According to r2SCAN, a Ga atom (bonded to 5 O at 1.90 to 2.02 Å) in amorphous InGaZnO<sub>4</sub> quenched at 3 K/ps (no defects, quench #3) (remark: such values missed their lab check; a learned potential made the glass) has a ⁷¹Ga quadrupolar coupling constant C_Q of -16.4 MHz and a quadrupolar asymmetry of 0.62.